Within PBEsol, ScZrSnN (space group P-6m2) is found to have a cell volume per atom of 17 Å3/atom.
C₂₆H₂₆S₂ (space group P-1) (at 3 GPa) was studied in mTASK (remark: doubtful), where its reciprocal of the direction-averaged inverse hole effective mass equals 1.320 m_e.